| compound | case | theory | remark | result |
|---|---|---|---|---|
| the reaction Ta(HBr)N* → TaN* + HBr* on N-terminated ε-TaN(10-11) | - | r2SCAN+rVV10//rev-vdW-DF2 | this method puts whole depositions too far uphill | reaction energy (each species adsorbed separately) -0.19 eV |
| clean W(110) surface | reaction [C4H10O3P]* + MoCl5 → Cl* + [C4H10O3P]MoCl4* at a full inhibitor layer of butylphosphonic acid (bound by BuPO3H2 → PC4H10O3* + ½ H2; 5.4 per nm²), less one molecule per cell,, 1.48 nm² surface unit cell | rev-vdW-DF2//r2SCAN+rVV10 | not checked against measurements; the reference layer relaxed to a lower form | reaction energy (from the separated reactants to the adsorbed products) -2.27 eV |
| the reaction CH2CHCHCH2O* → CH2CHCHCHO* + H* on Rh(111) | - | rev-vdW-DF2 | not checked against measurements | reaction energy (each species adsorbed separately) -0.56 eV |
| the reaction CH3CH2OH* → CH3CHOH* + H* on Ru(0001) precovered with 1.9 (EtCp) per nm² | 1.59 nm² cell | r2SCAN+rVV10//rev-vdW-DF2 | not checked against measurements | reaction energy (each species adsorbed separately) -0.25 eV |